First-principles data

| crystal | space group | theory | crystal density [g/cm3] | decomposition energy ΔE_d (compound minus competing phases) [meV per atom] | atomisation energy per atom [eV/atom] |
|---|---|---|---|---|---|
| InWO3 | C2/m | r2SCAN meta-GGA | 8.13 | 25 | 5.64 |